Computed values

When V3Mn2ReCo3Pt3 (P-1) is calculated with MACE-MPA-0 (machine-learned potential), the incompressibility is 200 GPa.